Calculations on SnGe₂Sb₂Te₆ (R3m, #160) with rVV10 yield a lowest zone-center optical phonon frequency (negative if imaginary) of 23.51 cm⁻¹.

Calculations on Os₂TiGe (Fm3̄m, #225) with HSE06 hybrid DFT yield a lowest zone-center optical phonon frequency (negative if imaginary) of 196.4 cm⁻¹.